Calculated properties

monoclinic Hg3Te2Se (space group Pm) was studied in MS-B86bl (remark: doubtful: it includes the strain energy of another functional's geometry), where its HgSe–HgTe mixing energy (R3m endmembers as reference) equals 7.555 meV per atom.